Simulation summary

[PBE0-D3(BJ)//ωB97X-D3(BJ)] gas-phase protolysis Ru(EtCp)2 + CH3OH → Ru(CH3O)(EtCp) + EtCpH, EtCpH: 1-ethylcyclopentadiene (remark: the same calculation in ωB97M-V missed its lab check on activation energies; the saddle lies below the separated products): Δ‡H at 298 K (singlet PES, referenced to separated reactants) = 185.4 kJ mol⁻¹
[ωB97M-V//PBE0-D3(BJ)] gas-phase reaction ZrCl3(NEtMe) → ZrCl3(NHMe) + C2H4 (remark: not checked against measurements): ΔH‡_298K for a single step = 312.7 kJ mol⁻¹, ΔG‡ (298 K, 1 bar), one step = 311 kJ mol⁻¹, ΔG‡ (500 K, 1 bar), one step = 310 kJ mol⁻¹, ΔG‡ (700 K, 1 bar), one step = 308 kJ mol⁻¹
[PBE0-D3(BJ)//ωB97X-D3(BJ)] gas-phase ligand-exchange reaction HfCl4 + Si2H6 → HfHCl3 + SiH3SiH2Cl (remark: not checked against measurements; the saddle lies below the separated products): Δ‡H at 298 K (singlet PES, referenced to separated reactants) = 101.5 kJ mol⁻¹
[r²SCAN+rVV10//PBE0-D3(BJ)] gas-phase reaction SiH3OCH3 → SiHOCH3 + H2 (remark: the same calculation in ωB97M-V missed its lab check on main-group barriers): activation enthalpy ΔH‡ at 298 K, one step = 246.6 kJ mol⁻¹
[CCSD(T)//PBE0-D3(BJ)] gas-phase reaction Si2H6 → SiH(SiH3) + H2 (remark: the same calculation in ωB97M-V missed its lab check; the saddle lies below the separated products): ΔH‡_298K for a single step = 215.9 kJ mol⁻¹
[PW6B95-D3(BJ)//ωB97X-D3(BJ)] gas-phase protolysis MoO2Br2 + HN(CH3)2 → MoO2(N(CH3)2)Br + HBr (remark: the same calculation in ωB97M-V missed its lab check on activation energies): Δ‡H at 298 K (singlet PES, referenced to separated reactants) = 42.2 kJ mol⁻¹
[ωB97M(2)//PBE0-D3(BJ)] gas-phase reaction GaH2(SMe) → GaH + MeSH (remark: not checked against measurements): ΔH‡_298K for a single step = 231.6 kJ mol⁻¹
[r²SCAN-D4//ωB97X-D3(BJ)] protonolysis reaction Al(CH3)3(g) + H2O2(g) → Al(CH3)2(OOH)(g) + CH4(g) (remark: the same calculation in ωB97M-V missed its lab check on activation energies): Δ‡H at 298 K (singlet PES, referenced to separated reactants) = -30.1 kJ mol⁻¹
[r²SCAN-D4//PBE0-D3(BJ)] gas-phase reaction AlH3 + H2O → AlH2(OH) + H2 (remark: not checked against measurements; the reactants first form a complex; the barrier from the reactants' complex may be much higher): one-step barrier height in enthalpy at 298 K with respect to the free reactants = -45.4 kJ mol⁻¹
[PBE0-D3(BJ)] gas-phase reaction Ti(N(CH3)2)4 → TiH(N(CH3)2)3 + CH3NCH2 (remark: the same calculation in ωB97M-V missed its lab check on main-group barriers): activation enthalpy ΔH‡ at 298 K, one step = 205.6 kJ mol⁻¹, S(TS) − S(reactants) at 298 K and 1 bar, single step = -11 J/(mol K)
[ωB97M-V//PBE0-D3(BJ)] the gas-phase reaction MoCp(allyl)(CO)2 + NH3 → Mo(allyl)(NH2)(CO)2 + CpH (remark: not checked against measurements; the barrier from the reactants' complex may be much higher): one-step barrier height in enthalpy at 298 K with respect to the free reactants = 219.7 kJ mol⁻¹, single-step activation free energy from separated reactants at 298 K and 1 bar = 264 kJ mol⁻¹, single-step activation free energy from separated reactants at 500 K and 1 bar = 295 kJ mol⁻¹, single-step activation free energy from separated reactants at 700 K and 1 bar = 326 kJ mol⁻¹
[ωB97M-V//ωB97X-D3(BJ)] the gas-phase reaction Hf(N(CH3)2)3Cp + Si(NH2)4 → Hf(NHSi(NH2)3)(N(CH3)2)2Cp + HN(CH3)2, second reactant: a molecular model of an amino group; surface modeled: silicon nitride (remark: not checked against measurements; another of the model's groups binds in the highest saddle, which may lie too low): Δ‡H at 298 K (singlet PES, referenced to separated reactants) = -4.2 kJ mol⁻¹
[RPBE//PBE0-D3(BJ)] gas-phase reaction Al(CH3O)(CH3)2 → AlH(CH3)2 + HCHO (remark: the same calculation in ωB97M-V missed its lab check on main-group barriers; the saddle lies below the separated products): activation enthalpy ΔH‡ at 298 K, one step = 172.4 kJ mol⁻¹
[r²SCAN-D4//PBE0-D3(BJ)] gas-phase reaction Ti(NEt2)4 + H2S → Ti(NEt2)3(SH) + HNEt2 (remark: not checked against measurements; the barrier from the reactants' complex may be much higher): one-step barrier height in enthalpy at 298 K with respect to the free reactants = -12.0 kJ mol⁻¹
[ωB97M(2)//PBE0-D3(BJ)] the gas-phase reaction Sn(tBu)(NMe2)3 + H2O → Sn(NMe2)3(OH) + isobutane (remark: not checked against measurements; the barrier from the reactants' complex may be much higher): one-step barrier height in enthalpy at 298 K with respect to the free reactants = 154.5 kJ mol⁻¹
[PW6B95-D3(BJ)//ωB97X-D3(BJ)] insertion reaction SnCl4 + SiCl2 → Sn(SiCl3)Cl3 in the gas phase (remark: the same calculation in ωB97M-V missed its lab check on activation energies): Δ‡H at 298 K (singlet PES, referenced to separated reactants) = -11.2 kJ mol⁻¹
[PBE0-D3(BJ)//ωB97X-D3(BJ)] gas-phase addition pathway from MoO2Cl2 + H2 to Mo(OH)2Cl2 (remark: not checked against measurements): Δ‡H at 298 K (singlet PES, referenced to separated reactants) = 190.9 kJ mol⁻¹
[PBE0-D3(BJ)//ωB97X-D3(BJ)] the gas-phase reaction HfI4 + SiF(OH)(OSiH3)2 → Hf(OSiF(OSiH3)2)I3 + HI, second reactant: a molecular model of a silanol beside a fluoride; surface modeled: silica (remark: not checked against measurements; another of the model's groups binds in the highest saddle, which may lie too low): Δ‡H at 298 K (singlet PES, referenced to separated reactants) = -6.0 kJ mol⁻¹
[ωB97M(2)//PBE0-D3(BJ)] the gas-phase reaction WCl4 + NH3 → WCl3(NH2) + HCl (remark: not checked against measurements; the barrier from the reactants' complex may be much higher): one-step barrier height in enthalpy at 298 K with respect to the free reactants = 43.5 kJ mol⁻¹
[r²SCAN-D4//PBE0-D3(BJ)] the gas-phase reaction Al(CH3CH(CH2)CH3)2(N(CH3)2) → Al(CH3CH(CH2)CH2)(CH3CH(CH2)CH3) + HN(CH3)2 (remark: the same calculation in ωB97M-V missed its lab check on main-group barriers; the saddle lies below the separated products): activation enthalpy ΔH‡ at 298 K, one step = 149.3 kJ mol⁻¹
[r²SCAN-D4//PBE0-D3(BJ)] gas-phase reaction Ru(EtCp)Et(CO)2 → Ru(EtCp)H(CO)2 + C2H4 (remark: not checked against measurements): ΔH‡_298K for a single step = 189.8 kJ mol⁻¹
[ωB97M(2)//PBE0-D3(BJ)] the gas-phase reaction SiMe2(OMe)2 + HF → SiMeF(OMe)2 + CH4 (remark: not checked against measurements; the barrier from the reactants' complex may be much higher): one-step barrier height in enthalpy at 298 K with respect to the free reactants = 134.6 kJ mol⁻¹
[PBE0-D3(BJ)] gas-phase reaction SiH2Cl2 + HF → SiH2FCl + HCl (remark: not checked against measurements; the barrier from the reactants' complex may be much higher): one-step barrier height in enthalpy at 298 K with respect to the free reactants = 95.9 kJ mol⁻¹, activation entropy at 298 K and 1 bar for a single step, relative to separated reactants = -133 J/(mol K)
[ωB97M-V//PBE0-D3(BJ)] the gas-phase reaction Ir(EtCp)(chd) → Ir(CH3)(chd) + cyclo[C(CH2)CHCHCHCH], chd: 1,3-cyclohexadiene (remark: this method missed its lab check on main-group barriers; the saddle lies below the separated products; unsure, as CCSD(T) disagrees): activation enthalpy ΔH‡ at 298 K, one step = 337.8 kJ mol⁻¹
[CCSD(T)//ωB97M-V] the gas-phase reaction NbHCl4 → NbCl3 + HCl (remark: not checked against measurements; the products need a change of spin): ΔH‡_298K for a single step = 185.2 kJ mol⁻¹
[PBE0-D3(BJ)//ωB97X-D3(BJ)] gas-phase reaction between MoO2Br2 and atomic H yielding MoO2Br and HBr by abstraction (remark: the same calculation in ωB97M-V missed its lab check on activation energies; a far lower saddle may exist): enthalpy of the doublet transition state relative to the separated reactants at 298 K = 19.2 kJ mol⁻¹
[ωB97M-V//ωB97X-D3(BJ)] protonolysis reaction SiF4(g) + CH3OH(g) → SiF3OCH3(g) + HF(g) (remark: this method missed its lab check on activation energies): Δ‡H at 298 K (singlet PES, referenced to separated reactants) = 73.2 kJ mol⁻¹
[PW6B95-D3(BJ)//ωB97X-D3(BJ)] gas-phase protolysis TiCpCl3 + CH3OH → Ti(CH3O)CpCl2 + HCl (remark: the same calculation in ωB97M-V missed its lab check on activation energies): Δ‡H at 298 K (singlet PES, referenced to separated reactants) = 33.9 kJ mol⁻¹
[PW6B95-D3(BJ)//ωB97X-D3(BJ)] the gas-phase reaction WF6 + Si(OH)2(OSiH3)2 → W(OSi(OH)(OSiH3)2)F5 + HF, second reactant: a molecular model of a geminal silanol; surface modeled: silica (remark: not checked against measurements): Δ‡H at 298 K (singlet PES, referenced to separated reactants) = 49.5 kJ mol⁻¹
[ωB97M(2)//PBE0-D3(BJ)] gas-phase reaction GeH3(hmds) → GeH2 + SiMe3(NHSiMe3), hmds: bis(trimethylsilyl)amido (remark: not checked against measurements): ΔH‡_298K for a single step = 229.8 kJ mol⁻¹
[r²SCAN-D4//PBE0-D3(BJ)] gas-phase reaction ZnH2 → Zn + H2 (remark: not checked against measurements): ΔH‡_298K for a single step = 303.7 kJ mol⁻¹
[ωB97M(2)//PBE0-D3(BJ)] gas-phase reaction Ir(thd)(C2H4)2 + H2 → IrH(C2H4)2 + Hthd, thd: 2,2,6,6-tetramethyl-3,5-heptanedionato (remark: not checked against measurements; the saddle lies below the separated products; oxidative addition wasn't searched): one-step barrier height in enthalpy at 298 K with respect to the free reactants = 129.4 kJ mol⁻¹